Calculated properties

| compound | case | method | remark | result |
|---|---|---|---|---|
| aqueous cleavage of the Sc-N bond of ScCl$_2$(H$_2$O)-NHSc(OH)$_2$(H$_2$O) (a cluster model of ScN) by H$_2$O$_2$ (keeping its O-O bond) | extra explicit waters: 3, etchant: 1 M, path: new group binds to the metal first | r2SCAN-D4/SMD//B3LYP-D4 | this method missed its lab check; the change with temperature is unreliable; rough, as its top isn't a saddle; the metal has fewer neighbors than in many solids, so may react far more easily than its film; the metal may hold too few waters; ωB97M-V's barriers on metals are below measured ones; forms with a further bridge, which can be much lower, were left out | log10 k (Eyring, per bond, k in s⁻¹, 80 °C, 1 M etchant) 5.0 |
| the aqueous cleavage of the Si-O bond of Si(CF3)(OH)2-OSiH3 (a cluster model of a low-k film or a silane's monolayer) by OH⁻ | 3 further explicit waters, etchant at 1 mol/L, associative path | LC-ωPBE-D3(BJ)/SMD//B3LYP-D4 | this method missed its lab check; the change with temperature is unreliable | log10 k (Eyring, per bond, k in s⁻¹, 80 °C, 1 M etchant) 5.3 |
| cleavage of the Si–O bond of Si(OH)$_3$-OH by F⁻ in water | extra explicit waters: 6, etchant: 1 M, mechanism: associative | ωB97M-V/C-PCM//B3LYP-D4 | this method missed its lab check; the change with temperature is unreliable | log10 k (Eyring, per bond, k in s⁻¹, 80 °C, 1 M etchant) 2.4 |
| aqueous cleavage of the Si-Sb bond of SiH2(OH)-SbH2 (a cluster model of antimony-doped silicon) by acid hydrolysis with H3O⁺ | extra explicit waters: 3, etchant: 1 M, mechanism: associative | DLPNO-CCSD(T)/CBS//B3LYP-D4 plus ωB97M-V/SMD solvation | this method missed its lab check; the change with temperature is unreliable; probably too high, as the hydronium must stay beside the bond | log10 k (Eyring, per bond, k in s⁻¹, 80 °C, 1 M etchant) -5.6; log10 k (Eyring, per bond, k in s⁻¹, 160 °C, 1 M etchant) -4.0 |
| F⁻-induced Si–N bond scission in the SiCN model cluster SiF$_3$-N(CH$_3$)SiH$_3$ in water | extra explicit waters: 3, etchant: 1 M, mechanism: associative | ωB97M-V/C-PCM//B3LYP-D4 | this method missed its lab check; the change with temperature is unreliable; ωB97M-V's Si-N barriers are far below those from measured etch rates | log10 k (Eyring, per bond, k in s⁻¹, 80 °C, 1 M etchant) 5.6 |
| acid hydrolysis of the Si–O bond in the SiO$_2$ cluster model SiF$_3$-OSi(OH)$_3$ by aqueous H$_3$O⁺ | etchant at 1 mol/L, no additional explicit waters, associative path | LC-ωPBE-D3(BJ)/SMD//B3LYP-D4 | this method missed its lab check; the change with temperature is unreliable; with so few waters the barrier may be far off | log10 k (Eyring, per bond, k in s⁻¹, 80 °C, 1 M etchant) -4.9; log10 k (Eyring, per bond, k in s⁻¹, 160 °C, 1 M etchant) -2.7 |
| hydrolysis of the Ge-Ge bond in Ge(GeH$_3$)(OH)$_2$-GeH$_3$ (a cluster model of germanium) in aqueous solution | extra explicit H2O: 6, medium: pure water, mechanism: direct with no adduct | LC-ωPBE-D3(BJ)/SMD//B3LYP-D4 | this method missed its lab check; the change with temperature is unreliable; ωB97M-V's barriers for Ge and SiGe are far above those from measured etch rates | log₁₀(k$_{TST}$/s⁻¹) per bond (pure H₂O, 80 °C) -9.7; log₁₀(k$_{TST}$/s⁻¹) per bond (pure H₂O, 160 °C) -7.4 |
| NH$_2$O⁻-induced splitting of GeH(SiH$_3$)$_2$-SiH$_3$ (SiGe model cluster) at its Ge–Si bond under aqueous conditions | 3 extra explicit H2O, [etchant] = 1 M, direct route, no adduct | PBE0-D3(BJ)/SMD//B3LYP-D4 | this method missed its lab check; the change with temperature is unreliable; ωB97M-V's barriers for Ge and SiGe are far above those from measured etch rates | log10 k (Eyring, per bond, k in s⁻¹, 80 °C, 1 M etchant) -9.5 |
| the aqueous oxidation of the Si-H bond of Si(GeH3)3-H (a cluster model of SiGe) by H2O2 with HCl | 3 further explicit waters, etchant at 1 mol/L, its parts already together, one-step oxidation | LC-ωPBE-D3(BJ)/SMD//B3LYP-D4 | this method missed its lab check; the change with temperature is unreliable | log10(k$_{Eyring}$/s⁻¹) per bond at 80 °C with 1 mol/L pre-associated etchant -11.9 |
| aqueous cleavage of the Si-O bond of Si(OH)2-O in the ring Si(OH)2O(SiH2O)4 (a cluster model of SiO2) by HF with H3PO4 | explicit solvation by 3 extra waters, 1 molar etchant in preassociated form, associative channel | PBE0-D3(BJ)/SMD//B3LYP-D4 | this method missed its lab check; the change with temperature is unreliable | log10(k$_{Eyring}$/s⁻¹) per bond at 80 °C with 1 mol/L pre-associated etchant 4.2; log10(k$_{Eyring}$/s⁻¹) per bond at 160 °C with 1 mol/L pre-associated etchant 3.8 |
| the aqueous cleavage of the Ge-H bond of Ge(GeH3)3-H (a cluster model of germanium) by acid hydrolysis with H3O⁺ | 3 further explicit waters, etchant at 1 mol/L, direct path with no adduct | LC-ωPBE-D3(BJ)/SMD//B3LYP-D4 | this method missed its lab check; the change with temperature is unreliable; ωB97M-V's barriers for Ge and SiGe are far above those from measured etch rates | log10 k (Eyring, per bond, k in s⁻¹, 80 °C, 1 M etchant) -10.8; log10 k (Eyring, per bond, k in s⁻¹, 160 °C, 1 M etchant) -8.0 |
| etch reaction in which H$_3$PO$_4$ in water breaks the Zn-O bond of Zn(OH)(H$_2$O)$_2$-OIn(OH)$_2$(H$_2$O) (a cluster mimicking IGZO, ITO or another oxide of In, Ga, Zn or Sn) | extra explicit waters: 3, etchant: 1 M, path: new group binds to the metal first | r2SCAN-D4/SMD//B3LYP-D4 | this method missed its lab check; the change with temperature is unreliable; a lower path may exist; the metal has fewer neighbors than in many solids, so may react far more easily than its film; the metal may hold too few waters; ωB97M-V's barriers on metals are below measured ones; forms with a further bridge, which can be much lower, were left out | log10 k (Eyring, per bond, k in s⁻¹, 80 °C, 1 M etchant) 8.5; log10 k (Eyring, per bond, k in s⁻¹, 160 °C, 1 M etchant) 9.4 |
| Ga-P bond oxidation in an aqueous medium with H$_2$O$_2$ as the oxidizing agent (GaP represented by a Ga(OH)$_2$(H$_2$O)-PH$_2$ cluster) | stepwise oxidation, etchant concentration 1 mol/L, no extra explicit H2O | LC-ωPBE-D3(BJ)/SMD//B3LYP-D4 | this method missed its lab check; the change with temperature is unreliable; B3LYP-D4 and ωB97M-V disagree, so the saddle may be misplaced; the metal has fewer neighbors than in many solids, so may react far more easily than its film; the metal may hold too few waters; ωB97M-V's barriers on metals are below measured ones | log10 k (Eyring, per bond, k in s⁻¹, 80 °C, 1 M etchant) -5.7 |
| Si–N bond cleavage by aqueous H$_2$PO$_4$⁻ in the silicon nitride cluster model Si(OH)F$_2$-NHSiH$_3$ | extra explicit waters: 3, etchant: 1 M, mechanism: associative | PBE0-D3(BJ)/SMD//B3LYP-D4 | this method missed its lab check; the change with temperature is unreliable; ωB97M-V's Si-N barriers are far below those from measured etch rates | log10 k (Eyring, per bond, k in s⁻¹, 80 °C, 1 M etchant) 8.7; log10 k (Eyring, per bond, k in s⁻¹, 160 °C, 1 M etchant) 7.5 |
| breaking of the Al-Sb bond in a cluster model of AlSb, AlCl2(H2O)-SbH2, on reaction with HF in the aqueous phase | 3 additional explicit water molecules, 1 M etchant, pathway in which the metal first binds the incoming group | ωB97M-V/C-PCM//B3LYP-D4 | this method missed its lab check; the change with temperature is unreliable; the metal has fewer neighbors than in many solids, so may react far more easily than its film; the metal may hold too few waters; ωB97M-V's barriers on metals are below measured ones | log10 k (Eyring, per bond, k in s⁻¹, 80 °C, 1 M etchant) 8.0 |
| oxidation of the Si-Si bond in the silicon cluster model SiH(SiH$_3$)$_2$-SiH$_3$ by H$_2$O$_2$ in aqueous solution | 1 mol/L etchant, direct one-step oxidation, no extra explicit H2O | PBE0-D3(BJ)/SMD//B3LYP-D4 | this method missed its lab check; the change with temperature is unreliable; another saddle is lower in this method | log10 k (Eyring, per bond, k in s⁻¹, 80 °C, 1 M etchant) -12.7 |
| the aqueous oxidation of the Ge-Si bond of GeH2(SiH3)-SiH3 (a cluster model of SiGe) by H2O2 | 1 further explicit water, etchant at 1 mol/L, multistep oxidation | r2SCAN-D4/SMD//B3LYP-D4 | this method missed its lab check; the change with temperature is unreliable; ωB97M-V's barriers for Ge and SiGe are far above those from measured etch rates | log10 k (Eyring, per bond, k in s⁻¹, 80 °C, 1 M etchant) -8.4 |
| Ge–Si bond cleavage in GeH(SiH$_3$)(OH)-SiH$_3$ (a cluster model of SiGe) by HF together with H$_3$O⁺ in aqueous solution | extra explicit H2O: 3, etchant: 1 mol/L, preassociated, pathway: direct, no adduct | ωB97M-V/C-PCM//B3LYP-D4 | this method missed its lab check; the change with temperature is unreliable; ωB97M-V's barriers for Ge and SiGe are far above those from measured etch rates | log10(k$_{Eyring}$/s⁻¹) per bond at 80 °C with 1 mol/L pre-associated etchant -13.5 |
| HF attack on a Ge(SiH$_3$)(OH)$_2$-SiH$_3$ cluster representing SiGe with Ge–Si bond rupture in aqueous medium | with 1 more explicit water and 1 M etchant, direct path bypassing any adduct | LC-ωPBE-D3(BJ)/SMD//B3LYP-D4 | this method missed its lab check; the change with temperature is unreliable; ωB97M-V's barriers for Ge and SiGe are far above those from measured etch rates | log10 k (Eyring, per bond, k in s⁻¹, 80 °C, 1 M etchant) -17.7 |
| H$_3$PO$_4$ attack on a Ge(OGeH$_3$)(OH)$_2$-OGeH$_3$ cluster representing GeO$_2$ with Ge–O bond rupture in aqueous medium | extra explicit waters: 3, etchant: 1 M, mechanism: associative | PBE0-D3(BJ)/SMD//B3LYP-D4 | this method missed its lab check; the change with temperature is unreliable | log10 k (Eyring, per bond, k in s⁻¹, 80 °C, 1 M etchant) 6.5; log10 k (Eyring, per bond, k in s⁻¹, 160 °C, 1 M etchant) 5.6 |
| aqueous cleavage of the Ge-Ge bond of Ge(OH)2-Ge on an edge of a ten-atom cage cut from germanium and capped with H, as on a (100) face (a cluster model of germanium) by F⁻ | extra explicit waters: 3, etchant: 1 M, mechanism: associative | ωB97M-V/C-PCM//B3LYP-D4 | this method missed its lab check; the change with temperature is unreliable; ωB97M-V's barriers for Ge and SiGe are far above those from measured etch rates | log10 k (Eyring, per bond, k in s⁻¹, 80 °C, 1 M etchant) -4.5 |
| oxidation by aqueous ClO⁻ of the Si-Si bond at a (100)-like SiF$_2$-Si edge site of the H-terminated Si10 cage model of silicon | one-step oxidation pathway at c$_{etchant}$ = 1 M, model with 3 additional explicit H₂O | PBE0-D3(BJ)/SMD//B3LYP-D4 | this method missed its lab check; the change with temperature is unreliable; rough, as its top isn't a saddle; only the oxidant's O transfer was searched, and its Cl transfer may be much faster | log10 k (Eyring, per bond, k in s⁻¹, 80 °C, 1 M etchant) 4.7 |
| NH$_4$⁺-assisted cleavage by F⁻ of the Si–Ge bond in a SiH$_2$(GeH$_3$)-GeH$_3$ cluster representing SiGe in water | explicit solvation by 3 extra waters, 1 molar etchant in preassociated form, associative channel | LC-ωPBE-D3(BJ)/SMD//B3LYP-D4 | this method missed its lab check; the change with temperature is unreliable; ωB97M-V's barriers for Ge and SiGe are far above those from measured etch rates | log10(k$_{Eyring}$/s⁻¹) per bond at 80 °C with 1 mol/L pre-associated etchant -3.6 |
| the aqueous cleavage of the In-O bond of In(OH)2(H2O)-OGa(OH)2(H2O) (a cluster model of an oxide of In, Ga, Zn or Sn, such as IGZO or ITO) by HCl | 3 further explicit waters, etchant at 1 mol/L, its parts already together, a path on which the metal first binds the new group | r2SCAN-D4/SMD//B3LYP-D4 | this method missed its lab check; the change with temperature is unreliable; the metal has fewer neighbors than in many solids, so may react far more easily than its film; the metal may hold too few waters; ωB97M-V's barriers on metals are below measured ones; forms with a further bridge, which can be much lower, were left out | log10(k$_{Eyring}$/s⁻¹) per bond at 80 °C with 1 mol/L pre-associated etchant 7.9 |
| the aqueous cleavage of the Si-N bond of Si(NHSiH3)2F-NHSiH3 (a cluster model of silicon nitride) by H3PO4 with H3O⁺ | 3 further explicit waters, etchant at 1 mol/L, its parts already together, associative path | LC-ωPBE-D3(BJ)/SMD//B3LYP-D4 | this method missed its lab check; the change with temperature is unreliable; ωB97M-V's Si-N barriers are far below those from measured etch rates | log10(k$_{Eyring}$/s⁻¹) per bond at 80 °C with 1 mol/L pre-associated etchant 7.2; log10(k$_{Eyring}$/s⁻¹) per bond at 160 °C with 1 mol/L pre-associated etchant 6.4 |
| wet-chemical scission of the organosilicate low-k model compound Si(OSiH$_3$)$_2$(OH)–CH$_3$ at its Si–C bond by two molecules of HF in aqueous medium | explicit solvation by 3 extra waters, 1 molar etchant in preassociated form, associative channel | r2SCAN-D4/SMD//B3LYP-D4 | this method missed its lab check; the change with temperature is unreliable | log10(k$_{Eyring}$/s⁻¹) per bond at 80 °C with 1 mol/L pre-associated etchant -12.0 |
| HF$_2$⁻-induced splitting of Si(OSiH$_3$)(OH)$_2$-OSiH$_3$ (SiO$_2$ model cluster) at its Si–O bond under aqueous conditions | 1 further explicit water, etchant at 1 mol/L, associative path | PBE0-D3(BJ)/SMD//B3LYP-D4 | this method missed its lab check; the change with temperature is unreliable; with so few waters the barrier may be far off | log10 k (Eyring, per bond, k in s⁻¹, 80 °C, 1 M etchant) 4.3 |
| water attack on cluster-modeled ZnS (Zn(OH)(H$_2$O)$_2$-SH) with Zn-S bond rupture in aqueous solution | 3 extra explicit H2O, pure water, hydrolysis reaction | r2SCAN-D4/SMD//B3LYP-D4 | this method missed its lab check; the change with temperature is unreliable; the metal has fewer neighbors than in many solids, so may react far more easily than its film; the metal may hold too few waters; ωB97M-V's barriers on metals are below measured ones | log₁₀(k$_{TST}$/s⁻¹) per bond (pure H₂O, 80 °C) 3.4; log₁₀(k$_{TST}$/s⁻¹) per bond (pure H₂O, 160 °C) 4.4 |
| aqueous oxidation of the Si-Si bond of SiH(OH)-SiH2 in the ring SiH(OH)(SiH2)5 (a cluster model of amorphous silicon) by H2O2 | extra explicit H2O: 3, etchant: 1 mol/L, reaction type: multistep oxidation | r2SCAN-D4/SMD//B3LYP-D4 | this method missed its lab check; the change with temperature is unreliable | log10 k (Eyring, per bond, k in s⁻¹, 80 °C, 1 M etchant) 0.9 |
| the aqueous cleavage of the Si-Si bond of SiF2-Si on an edge of a ten-atom cage cut from silicon and capped with H, as on a (100) face (a cluster model of silicon) by OH⁻ with N(CH3)4⁺ | 3 further explicit waters, etchant at 1 mol/L, its parts already together, associative path | r2SCAN-D4/SMD//B3LYP-D4 | this method missed its lab check; the change with temperature is unreliable; rough, as its top isn't a saddle | log10(k$_{Eyring}$/s⁻¹) per bond at 80 °C with 1 mol/L pre-associated etchant 5.6 |
| aqueous cleavage of the Si-O bond of SiH2(SiH3)-OH (a cluster model of silicon) by F⁻ | extra explicit waters: 3, etchant: 1 M, mechanism: associative | DLPNO-CCSD(T)/CBS//B3LYP-D4 plus ωB97M-V/SMD solvation | this method missed its lab check; the change with temperature is unreliable; rough, as its top isn't a saddle | log10 k (Eyring, per bond, k in s⁻¹, 80 °C, 1 M etchant) -1.7 |
| H$_2$SO$_5$-mediated oxidation of the silicon model compound SiH$_2$(SiH$_3$)–H at the Si–H bond in aqueous solution | extra explicit H2O: 3, etchant: 1 M and preassociated, oxidation: single-step | PBE0-D3(BJ)/SMD//B3LYP-D4 | this method missed its lab check; the change with temperature is unreliable; B3LYP-D4 and ωB97M-V disagree, so the saddle may be misplaced | log10(k$_{Eyring}$/s⁻¹) per bond at 80 °C with 1 mol/L pre-associated etchant -4.8; log10(k$_{Eyring}$/s⁻¹) per bond at 130 °C with 1 mol/L pre-associated etchant -3.5 |